Within LDA, rutile TiO2 with 2 In for Ti and 1 O vacancy in 12 formula units (lowest arrangement found, stress-free, space group Pm, the ideal rutile cell's axes a ≤ b) (remark: not checked against measurements; the rutile cell can't hold a distortion that may lower it; undoped rutile TiO2 comes out much too soft; includes local shifts around the defects) is found to have a mean polar displacement of Ti along a of 0.037 Å, a mean polar displacement of Ti along b of 0.037 Å and a mean polar displacement of Ti along c of 0.003 Å.
perovskite SrTiO₃ with 4 Ti replaced by Sn in a supercell of 8 formula units (one SQS supercell, zero stress, Cc symmetry, apc ≤ bpc ≤ cpc) was studied in PBEsol (remark: not checked against measurements; its symmetry isn't settled; omits the quantum motion that keeps real SrTiO3 non-polar; includes local shifts around the defects), where its mean polar displacement of Ti along a equals 0.031 Å, its mean polar displacement of Ti along b equals 0.058 Å and its mean polar displacement of Ti along c equals 0.058 Å.